1. beta-GeTe, (100) slab, 12.0 Å thick: PBE+rVV10L (remark: doubtful: it includes the strain energy of another functional's geometry) surface formation energy 0.29 J/m^2
2. WGeSi (I4mm), (100) slab, 8.1 Å thick: DFT-PBE surface formation energy 2.21 J/m^2
3. ordered Ga$_{0.4}$Al$_{0.6}$Sb (C2), (100) slab, 19.4 Å thick: PET-OMAD-S (machine-learned potential) surface formation energy 0.82 J/m^2
4. BaSeO3 (P21/m), (010) surface, 11.3 Å film: DFT-PBEsol surface formation energy 0.48 J/m^2